Task: estimate the r²SCAN result for the F-Mg pair (FO–MgHf) in polar orthorhombic HfO2 [Pca21, No. 29] (lowest-energy configuration for each charge state) (remark: not checked against measurements).
Answer: lowest eigenvalue of the elastic dipole tensor in charge state -1, with the Fermi level at the VBM (positive for lattice expansion) -1.5 eV, intermediate principal double-force moment of the defect (elastic dipole, positive = expansive), charge -1, Fermi level at the top of the valence band 1.3 eV and highest principal component of the elastic dipole tensor, P_max (charge state -1, Fermi level at the valence band maximum, positive for expansion of the host) 3.5 eV

Task: estimate the HSE06 result for the F-F pair (FO–FO) in θ-Al2O3 (lowest-energy configuration for each charge state) (remark: not checked against measurements).
Answer: minimum principal component of the elastic dipole tensor for q = 0 (positive = expansive) 3.6 eV, intermediate principal elastic dipole component, charge 0 (sign convention: positive = expansive) 8.8 eV and maximum eigenvalue of the elastic dipole tensor P_ij for q = 0 (positive = expansive) 11.2 eV

Q: What does DD-r2SCAN give for the Ga-Nb pair (GaZr–NbZr) in monoclinic O2Zr [P21/c, No. 14] (lowest-energy configuration for each charge state) (remark: the supercell may bias an open shell's anisotropy; not checked against measurements)?
A: The lowest eigenvalue of the elastic dipole tensor in charge state -1, with the Fermi level at the VBM (positive for lattice expansion) is -15.1 eV, the intermediate principal double-force moment of the defect (elastic dipole, positive = expansive), charge -1, Fermi level at the top of the valence band is -3.2 eV and the highest principal component of the elastic dipole tensor, P_max (charge state -1, Fermi level at the valence band maximum, positive for expansion of the host) is -1.3 eV.

Task: estimate the HSE06 result for the In-Be pair (In_Ga–Be_i) in GaN (lowest-energy configuration for each charge state) (remark: not checked against measurements).
Answer: lowest eigenvalue of the elastic dipole tensor in charge state +2, with the Fermi level at the VBM (positive for lattice expansion) 16.8 eV, intermediate principal double-force moment of the defect (elastic dipole, positive = expansive), charge +2, Fermi level at the top of the valence band 17.6 eV and highest principal component of the elastic dipole tensor, P_max (charge state +2, Fermi level at the valence band maximum, positive for expansion of the host) 18.2 eV

Task: estimate the HSE06 result for Cl on C's site next to Ga on Si's site in 4H-SiC [P63mc] (in its lowest form at each charge) (remark: not checked against measurements).
Answer: lowest eigenvalue of the elastic dipole tensor in charge state +1, with the Fermi level at the VBM (positive for lattice expansion) 14.4 eV, intermediate principal double-force moment of the defect (elastic dipole, positive = expansive), charge +1, Fermi level at the top of the valence band 23.5 eV and highest principal component of the elastic dipole tensor, P_max (charge state +1, Fermi level at the valence band maximum, positive for expansion of the host) 26.1 eV